Calculated properties

r2SCAN+rVV10 run on EtSH adsorbed on hydroxylated monoclinic HfO2(-111), with 2.3 terminal OH, 2.3 bridging OH and 2.3 H2O per nm², molecularly adsorbed at 0.76 per nm² (remark: not checked against measurements) finished: E_ads (negative for stable adsorption) = -0.97 eV